## zinc blende gallium arsenide, As–vacancy complex (As_Ga–V_Ga), M_tot = 0 μ_B at q = -1, M_tot = 1 μ_B at q = -2
r2SCAN results
remark: such energies were too low in their lab check
E_abs for electron photoemission to the conduction band from q = -2 (vertical): 0.16 eV
vertical emission energy for radiative capture of a hole by the defect in charge state -2: 0.80 eV

## alpha-quartz silica (P3221, No. 154), vacancy–H complex (V_O–H_i), M_tot = 0 μ_B at q = +1, M_tot = 1 μ_B at q = 0
r2SCAN results
remark: one charge is never the lowest (negative U); such energies were too low in their lab check
E_abs for electron photoemission to the conduction band from q = 0 (vertical): 5.12 eV
vertical emission energy for radiative capture of a hole by the defect in charge state 0: 1.49 eV

## monoclinic hafnium oxide (P21/c, No. 14), Nb–Si complex (Nb_Hf–Si_Hf), N↑ − N↓ equivalent to 1 μB at q = 0 and 2 μB at q = -1, higher-lying local minimum at q = -1
HSE06 results
remark: such energies were too low in their lab check
E_abs for electron photoemission to the conduction band from q = -1 (vertical): 1.61 eV

## ordered Hf0.5Zr0.5O2 (Pc, No. 7), Ta–H complex (Ta_Hf–H_i), N↑ − N↓ equivalent to 1 μB at q = +1 and 0 μB at q = 0, higher-lying local minimum at q = +1
r2SCAN results
remark: one charge is never the lowest (negative U); such energies were too low in their lab check
E_abs for electron photoemission to the conduction band from q = 0 (vertical): 4.36 eV